EuMgCdAs2 (P3m1); DFT (r2SCAN); sunlight absorbed by an opaque piece: 68 %; daylight through a 10 nm film: 55 %; width of hyperbolic range: 0.00 eV; mean interband ε2 from 800 to 2500 nm: 4.5
CaZnGe (P63/mmc); DFT (r2SCAN); sunlight absorbed by an opaque piece: 48 %; daylight through a 10 nm film: 15 %; width of hyperbolic range: 0.00 eV; mean interband ε2 from 800 to 2500 nm: 9.1
ScIr3Ge7 (R-3c); DFT (r2SCAN); sunlight absorbed by an opaque piece: 48 %; daylight through a 10 nm film: 18 %; width of hyperbolic range: 0.00 eV; mean interband ε2 from 800 to 2500 nm: 19
Sr2NiO3Cl (P4/nmm); r2SCAN+U; sunlight absorbed by an opaque piece: 81 %; daylight through a 10 nm film: 80 %; width of hyperbolic range: 0.16 eV; mean interband ε2 from 800 to 2500 nm: 6.2